Simulation summary

[r²SCAN] La3Pd7Ge4 (C2/m): (ρλ)_max (worst transport axis) = 35.9 ×10⁻¹⁶ Ω m²
[r²SCAN] ZnNi3Nb2 (#69): (ρλ)_max (worst transport axis) = 13.3 ×10⁻¹⁶ Ω m²
[r²SCAN] Nb10Ge6B (P-31m): (ρλ)_max (worst transport axis) = 22.8 ×10⁻¹⁶ Ω m²
[r²SCAN] IrY2La (#62): (ρλ)_max (worst transport axis) = 40.2 ×10⁻¹⁶ Ω m², transport spin polarisation = 14 %